r2SCAN predicts that Sr2Ta2O7 (P2_1/c, No. 14) has a modulus of rigidity (G) of 76 GPa and a modulus of elasticity of 189 GPa.